Computed values

Formula & Space group & Theory & Result \\
\hline
Ba3CaSn2O6 & P-3m1 & the study of doping limits (r2SCAN, against HSE06's band edges) & p-type pinning level E$_{pin}$ − E$_{VBM}$ 0.96 eV \\
chalcopyrite MgSiP$_{2}$ & - & the study of doping limits (r2SCAN, against HSE06's band edges) & p-type pinning level E$_{pin}$ − E$_{VBM}$ 0.29 eV; n-type pinning energy below the CBM -0.44 eV; lower of the two doping limits, each measured into the gap from its band edge -0.44 eV \\
TeSe & P3$_{1}$21 & the study of doping limits (r2SCAN+rVV10, against HSE06's band edges) & p-type pinning level E$_{pin}$ − E$_{VBM}$ -0.37 eV \\
Ba$_{3}$B$_{2}$N$_{4}$ & P2$_{1}$2$_{1}$2$_{1}$ & the study of doping limits (r2SCAN+rVV10, against HSE06's band edges) & p-type pinning level E$_{pin}$ − E$_{VBM}$ 1.17 eV \\